Simulation summary

KCu2NbS4 (Ama2, No. 40) / DFT (r2SCAN) / r2SCAN electronic dielectric constant 5.01